Formula; Symmetry; Theory; Mean interatomic distance between bromine and its 14 nearest neighbouring atoms [Å]
Pb2CN2Br2; C2/m; DFT-r2SCAN; 3.580